| crystal | space group | system | theory | remark | result |
|---|---|---|---|---|---|
| SrO | R-3m | (01-12) surface | r2SCAN meta-GGA | on (01−12), C next to Sr, H to O | r2SCAN final-state (FS) energy of CH4 split into neighbouring adsorbates 0.01 eV |
| tetragonal GaAlSb2 | I-42d | - | HSE06 hybrid DFT | - | calculated smallest direct gap 1.50 eV; calculated SOC-corrected band gap 1.16 eV; volumetric mass density 4.85 g/cm^3; decomposition energy (negative if stable) 4 meV atom⁻¹ |
| monoclinic Cs3B3Te2Se4 | C2/c | - | r2SCAN+rVV10 | - | bulk elastic modulus 19 GPa |
| monoclinic CuV2O6 | P21/c | (001) surface plane | r2SCAN meta-GGA | - | surface energy γ 0.63 J/m² |